Computed values

r²SCAN+rVV10 predicts that BaFe2Se4 (I4/m) (remark: not the ground state) has a net magnetic moment μ of 0.9 μB per atom. DFT-PBEsol gives CrPd3 (I4/mmm) a net magnetic moment μ of 0.7 μB per atom. DFT-PBEsol predicts that L12 Fe3Pt (+4.5% uniaxial strain along [110], other dimensions held) has a net magnetic moment μ of 2.2 μB per atom. In experiments on unstrained Fe3Pt (Cu3Au type, Pm-3m), the saturation moment per atom is 2.24 μB (0 K, ordered state). DFT-PBEsol gives LaNiO6Cl (P312) (remark: not the ground state) a net magnetic moment μ of 0.2 μB per atom.